We ran r2SCAN on r2SCAN+rVV10 geometries on a free-standing (100) film of 6 cation layers cut from rutile (P42/mnm) TiO2 (bare) (remark: not checked against measurements; these methods wrongly put other TiO2 phases below rutile) and found that its energy relative to the bulk rutile (P42/mnm) phase is 258.9 meV per cation.